Calculated properties

cubic strontium hexaboride (#221) | r2SCAN | heat of formation -0.5 eV per atom; vs experiment: formation enthalpy = -50.4 kcal/mol (298 K)